First-principles data

Within LDA, NiFe (R-3m, no. 166) (remark: doubtful) is found to have a density of states within about 0.2 eV of the Fermi energy of 1.060 states/eV per atom and a near-E_F spin polarization of -25.53 %.
AlCo (Pm-3m, no. 221) (keeping the HfCo lattice) was studied in rev-vdW-DF2, where its density of states within about 0.2 eV of the Fermi energy equals 0.704 states/eV per atom, its Fermi-surface average of v_F equals 2.793 10⁵ m/s, its near-E_F spin polarization equals 40.19 % and its largest on-site spin moment equals 0.212 μ_B.
Ni2MnGa (Fm-3m) (+1.5% uniaxial strain along [111], other dimensions held) was studied in PBEsol, where its density of states within about 0.2 eV of the Fermi energy equals 0.678 states/eV per atom, its Fermi-surface average of v_F equals 4.252 10⁵ m/s, its near-E_F spin polarization equals -32.52 %, its largest on-site spin moment equals 3.327 μ_B, its E_strained − E_unstrained equals 2.628 meV/atom and its σ (uniaxial, tension positive) equals 4.818 GPa. When unstrained Ni2MnGa (L2_1, Fm-3m) is measured, the ordered moment is 2.74 μB (for Mn, extrapolated to 0 K, polarised neutron scattering).
Cd4P2Se (P-6m2, no. 187) was studied in PBEsol, where its density of states within about 0.2 eV of the Fermi energy equals 0.062 states/eV per atom.